First-principles data

hexagonal palladium silicide (Pd₂Si) (P6̄2m), Fe₂P-type, (112̄0)[0001] shear, other stress components relaxed by r2SCAN -> strain normal to the shear plane at 1.4% shear strain 0.0 %, strain normal to the shear plane at 3.5% shear strain 0.2 %, strain normal to the shear plane at 7% shear strain 0.8 %, strain normal to the shear plane at 8.8% shear strain 1.8 %, strain normal to the shear plane at 10.5% shear strain 2.9 %, strain normal to the shear plane at 12.2% shear strain 3.9 %
amorphous indium zinc oxide with an atomic In:Zn ratio of 5:1, O atom (bonded to 3 In and 1 Zn; 2.93 Å from the defect) at an O vacancy holding two H (charge +2; as one H on metal and a hydroxyl; the missing O was bonded to 2 In and 1 Zn; nearest metals Zn at 1.9 Å, In at 2.3 Å, In at 2.5 Å, Zn at 2.7 Å and In at 3.4 Å) by HSE06 on r2SCAN geometries (remark: such values missed their lab check; a learned potential made the glass) -> NQCC C_Q for ¹⁷O 5.03 MHz
amorphous multicomponent oxide with In, Ga and Zn cations in a mole ratio of 1:1:4, hydroxyl's O at interstitial H (charge +1) by r2SCAN ΔSCF (remark: a learned potential made the glass; without the cell's charged background, about 0.2 eV higher per unit of positive charge; most sites include a lasting rearrangement of the glass) -> mean O 1s core-level binding-energy shift over 23 sites (relative to the O mean in the defect-free film) 1.42 eV, O 1s binding energy minus its mean over O atoms in the defect-free film, lowest of 23 sites 0.24 eV, XPS binding-energy shift of O 1s from the oxygen average in the defect-free film (highest value among 23 sites) 2.12 eV, O 1s core-level binding energy shift relative to the O average in the defect-free film, averaged over the 4 sites bonded to 1 Ga and 2 Zn 1.68 eV, O 1s core-level binding energy shift relative to the O average in the defect-free film, averaged over the 6 sites bonded to 1 In and 2 Zn 1.36 eV, mean O 1s core-level binding-energy shift over the 5 sites bonded to 3 Zn (relative to the O mean in the defect-free film) 1.30 eV
interstitial H near the interface of pseudomorphic In0.5Ga0.5As on InP(001), 3.1 Å into the In0.5Ga0.5As from interface 1, bonded to 1 As at charge +1, bonded to 1 Ga at charge -1 by HSE06 (remark: one site in one model; a metastable level; its depth differs with its charge; this method missed its lab check; includes rebonding) -> mass-weighted structural difference between the equilibrium geometries in charge states 0 and -1 12.5 amu^½ Å